First-principles data

r2SCAN with HSE06 band edges gives strontium vanadate fluorapatite (Sr₅V₃O₁₂F) (remark: only lower bounds) an E_C − E_F at the n-type dopability limit of -0.04 eV. r2SCAN with HSE06 band edges predicts that TiSn₂O₄ in P4₂/mbc, No. 135 (remark: only lower bounds) has an E_C − E_F at the n-type dopability limit of 0.31 eV. r2SCAN with HSE06 band edges predicts that BaCa2Si3O9 in P-1 (remark: only lower bounds) has an E_C − E_F at the n-type dopability limit of 1.02 eV. r2SCAN with HSE06 band edges gives Ba₂MgGa₂P₄ in C2/m, No. 12 an E_C − E_F at the n-type dopability limit of 0.16 eV. r2SCAN+rVV10 with HSE06 band edges predicts that Na3As-type rubidium antimonide has an E_C − E_F at the n-type dopability limit of -0.84 eV. r2SCAN+rVV10 with HSE06 band edges predicts that SrTeSe₂ in Pm, No. 6 has an E_C − E_F at the n-type dopability limit of 0.17 eV. r2SCAN+rVV10 with HSE06 band edges gives Hg4BeSe5 in I-4 an E_C − E_F at the n-type dopability limit of -0.52 eV. r2SCAN with HSE06 band edges predicts that Ba3Bi2(PO4)4 in C2/c (remark: only lower bounds) has an E_C − E_F at the n-type dopability limit of 1.59 eV. r2SCAN with HSE06 band edges predicts that WO₃ (tungsten trioxide) in P4̄2₁m, No. 113 (remark: The perfect crystal gains by a distortion that a defect or a carrier set off in another calculation, so it is probably unstable at 0 K, and these numbers are for the undistorted form) has an E_C − E_F at the n-type dopability limit of -1.27 eV. r2SCAN+rVV10 with HSE06 band edges predicts that C₆H₄Ag₂N₈ in Pna2₁, No. 33 has an E_C − E_F at the n-type dopability limit of 1.01 eV. r2SCAN+rVV10 with HSE06 band edges gives Ge2SeS in Pmc21 an E_C − E_F at the n-type dopability limit of 0.62 eV. r2SCAN with HSE06 band edges predicts that ZnAu₂F₈ in P2₁/c, No. 14 (remark: only lower bounds) has an E_C − E_F at the n-type dopability limit of 0.10 eV.